Task: estimate the DFT-r2SCAN result for the Pt-Hg compound Pt3Hg (Pm-3m, No. 221) (under biaxial strain of +1.6% in the (111) plane).
Answer: lattice parameter along the a axis 4.053 Å, ρ 19.62 g cm⁻³, average distance from each atom to its closest neighbor 2.829 Å, distance from platinum to the closest atom in its first coordination shell 2.829 Å, distance from Pt to its farthest first-shell neighbor 2.902 Å and ε_⊥ (normal to the (111) plane) -2.244 %

Q: What does DFT-PBE give for the hafnium titanium molybdenum silicide Hf2TiMoSi2 (P21/m, No. 11) (under biaxial strain of +1.2% in the (010) plane)?
A: The lattice parameter along the a axis is 7.018 Å, the lattice parameter b is 3.522 Å, the cell length c is 8.343 Å, the ρ is 8.970 g cm⁻³, the average distance from each atom to its closest neighbor is 2.623 Å and the distance from hafnium to the closest atom in its first coordination shell is 2.735 Å.